DFT results

We ran the Bethe-Salpeter equation (on r2SCAN's bands) on Na5Co2Al3O10 (space group C2/m) and found that its Eb^BSE (lowest singlet exciton) is 2.455 eV, its energy of the first bright exciton relative to the lowest singlet exciton is 1576 meV, its energy spacing from the lowest singlet exciton (S1) to the first nondark one is 1491 meV, its total oscillator strength of the lowest bright exciton is 0.47 per nm³, its lowest bright exciton oscillator strength for optimally polarised light is 1.4 per nm³ and its exciton singlet–triplet splitting is 709.1 meV.
When GeSbS2I (space group P21/m) is calculated with r2SCAN+rVV10, the formation energy from the elements is -0.28 eV per atom.
When K2PdAs2 (space group Cmcm) is calculated with HSE06 with spin-orbit coupling, the difference between the direct and fundamental band gaps (HSE06+SOC) is 0.09 eV and the Eg(HSE06) − Eg(HSE06+SOC) is 0.01 eV.
When Li2FeIO6 (space group R-3) is calculated with r2SCAN+U, the theoretical Eg^dir is 2.43 eV.
When CoIrBeB2 (space group P4/nmm) is calculated with time-dependent LDA, the main EELS peak energy (TDDFT) is 26.3 eV.
When BaTb2NiO5 (space group Immm) is calculated with DFT (r2SCAN) (remark: 4f levels left out), the theoretical Eg^dir is 2.29 eV.
We ran DFT (LDA) on Rb2KSiHS3 (space group Cm) and found that its ρ is 2.87 g/cm³.
We ran DFT (r2SCAN) on FeOCl-type ZrNI and found that its lightest principal electron mass is 0.30 m_e, its electron DOS mass is 1.25 m_e, its energy separation to the next conduction band at the CBM is 1.82 eV, its minimum energy separation to the next conduction band for states near the CBM is 1.70 eV, its mh* along the lightest direction is 0.19 m_e and its highest hole effective mass in any crystal direction is 1.73 m_e.
When Ti3C2N (space group P63/mmc) is calculated with DFT-PBEsol, the Allen–Dynes logarithmic average frequency is 47.5 meV, the intrinsic London penetration depth is 59 nm, the superconducting coherence length in the clean limit is 774 nm and the twice the first moment of the Eliashberg function α²F(ω) is 1187 meV².
When Rh4PbBi (space group P-6m2) is calculated with DFT (r2SCAN), the atomic volume is 16.9 Å³/atom.
When NaNdTiO4 (space group P4/nmm) is calculated with DFT (r2SCAN), the electronic contribution to the dielectric constant is 4.18, the minimum optical vibrational frequency is 65 cm⁻¹, the highest zone-centre phonon wavenumber with the longitudinal-optical (LO) correction is 913 cm⁻¹ and the frequency ω for in-phase motion of sodium and its periodic copies is 158 cm⁻¹.
We ran r2SCAN+rVV10 on ThO(CO3) (space group Pmm2) (remark: without LO-TO splitting) and found that its ω_max(Γ) is 1494 cm⁻¹.
When BaCaZr2O6 (space group Pmn21) is calculated with DFT (r2SCAN), the formation energy from the elements is -3.56 eV per atom.
We ran DFT (r2SCAN) on LiMg3Au4Ge4 (space group P-43m) and found that its formation energy from the elements is -0.34 eV per atom.
We ran hybrid DFT (HSE06) on SnGeO3 (space group R-3) and found that its theoretical Eg^dir is 4.14 eV, its ρ is 4.92 g/cm³ and its energy relative to competing phases is -27 meV atom⁻¹.
When LiPt2Be (space group Fm-3m) is calculated with DFT (r2SCAN), the formation energy from the elements is -0.72 eV per atom.